Calculated properties

compound	method	remark	result
single Nb adatom at a close-packed step on vicinal Ta(110)	r2SCAN+rVV10	this method missed its lab check on barriers; the slab's magnetism may be an artefact	E<sub>d</sub> on the upper terrace (hop mechanism) 0.374 eV; E<sub>a</sub> for step descent by hopping (initial state at the upper step edge) 1.825 eV; ΔE<sub>ES</sub> for the hopping mechanism, E<sub>TS</sub>(descent) − E<sub>TS</sub>(terrace) 1.379 eV; interlayer diffusion barrier by the exchange (push-out) mechanism, from the upper step edge 0.389 eV; ES barrier for descent by exchange, E<sub>saddle</sub>(step) − E<sub>saddle</sub>(terrace) -0.057 eV
a single Cr adatom at a close-packed step of Cu(100)	RPBE	the same calculation in r2SCAN+rVV10 missed its lab check on barriers	E<sub>d</sub> on the upper terrace (hop mechanism) 0.370 eV; edge-diffusion activation barrier at the lower step edge (hop mechanism) 0.233 eV; E<sub>a</sub> for step descent by hopping (initial state at the upper step edge) 0.643 eV; ΔE<sub>ES</sub> for the hopping mechanism, E<sub>TS</sub>(descent) − E<sub>TS</sub>(terrace) 0.327 eV; interlayer diffusion barrier by the exchange (push-out) mechanism, from the upper step edge 0.505 eV; ES barrier for descent by exchange, E<sub>saddle</sub>(step) − E<sub>saddle</sub>(terrace) 0.190 eV
a single Bi adatom at a B step (with a triangular microfacet) of Ru(0001)	PBEsol	the same calculation in r2SCAN+rVV10 missed its lab check on barriers	E<sub>d</sub> on the upper terrace (hop mechanism) 0.174 eV; edge-diffusion activation barrier at the lower step edge (hop mechanism) 0.472 eV; E<sub>a</sub> for step descent by hopping (initial state at the upper step edge) 0.677 eV; ΔE<sub>ES</sub> for the hopping mechanism, E<sub>TS</sub>(descent) − E<sub>TS</sub>(terrace) 0.595 eV; interlayer diffusion barrier by the exchange (push-out) mechanism, from the upper step edge 1.135 eV; ES barrier for descent by exchange, E<sub>saddle</sub>(step) − E<sub>saddle</sub>(terrace) 1.053 eV
a single Al adatom at a B step (with a triangular microfacet) of Hf(0001)	PBEsol	the same calculation in r2SCAN+rVV10 missed its lab check on barriers	E<sub>d</sub> on the upper terrace (hop mechanism) 0.278 eV; edge-diffusion activation barrier at the lower step edge (hop mechanism) 0.378 eV; E<sub>a</sub> for step descent by hopping (initial state at the upper step edge) 1.009 eV; ΔE<sub>ES</sub> for the hopping mechanism, E<sub>TS</sub>(descent) − E<sub>TS</sub>(terrace) 0.796 eV; interlayer diffusion barrier by the exchange (push-out) mechanism, from the upper step edge 0.157 eV; ES barrier for descent by exchange, E<sub>saddle</sub>(step) − E<sub>saddle</sub>(terrace) -0.055 eV
a single Au adatom at an A step (with a square microfacet) of Pd(111)	RPBE	the same calculation in r2SCAN+rVV10 missed its lab check on barriers; the slab's magnetism may be an artefact	E<sub>d</sub> on the upper terrace (hop mechanism) 0.104 eV; edge-diffusion activation barrier at the lower step edge (hop mechanism) 0.333 eV; E<sub>a</sub> for step descent by hopping (initial state at the upper step edge) 0.280 eV; ΔE<sub>ES</sub> for the hopping mechanism, E<sub>TS</sub>(descent) − E<sub>TS</sub>(terrace) 0.130 eV; interlayer diffusion barrier by the exchange (push-out) mechanism, from the upper step edge 0.488 eV; ES barrier for descent by exchange, E<sub>saddle</sub>(step) − E<sub>saddle</sub>(terrace) 0.338 eV
single Sb adatom at a triangular-microfacet step edge (B step) on the (0001) face of Zn	PBEsol	the same calculation in r2SCAN+rVV10 missed its lab check on barriers	E<sub>d</sub> on the upper terrace (hop mechanism) 0.066 eV
a single Ir adatom at a B step (with a triangular microfacet), with Co in every second site of its edge, of Ir(111)	RPBE	the same calculation in r2SCAN+rVV10 missed its lab check on barriers; the adatom is metastable, as it's lower once it enters or rearranges the surface; the added element's arrangement is assumed	E<sub>d</sub> on the upper terrace (hop mechanism) 0.361 eV; edge-diffusion activation barrier at the lower step edge (hop mechanism) 0.753 eV; E<sub>a</sub> for step descent by hopping (initial state at the upper step edge) 0.580 eV; ΔE<sub>ES</sub> for the hopping mechanism, E<sub>TS</sub>(descent) − E<sub>TS</sub>(terrace) 0.016 eV; interlayer diffusion barrier by the exchange (push-out) mechanism, from the upper step edge 0.253 eV; ES barrier for descent by exchange, E<sub>saddle</sub>(step) − E<sub>saddle</sub>(terrace) -0.311 eV
single Sb adatom at a triangular-microfacet step edge (B step) on the (111) face of Pt	r2SCAN+rVV10	this method missed its lab check on barriers; the slab's magnetism may be an artefact	E<sub>d</sub> on the upper terrace (hop mechanism) 0.336 eV; edge-diffusion activation barrier at the lower step edge (hop mechanism) 0.601 eV; E<sub>a</sub> for step descent by hopping (initial state at the upper step edge) 0.644 eV; ΔE<sub>ES</sub> for the hopping mechanism, E<sub>TS</sub>(descent) − E<sub>TS</sub>(terrace) 0.375 eV; interlayer diffusion barrier by the exchange (push-out) mechanism, from the upper step edge 0.612 eV; ES barrier for descent by exchange, E<sub>saddle</sub>(step) − E<sub>saddle</sub>(terrace) 0.343 eV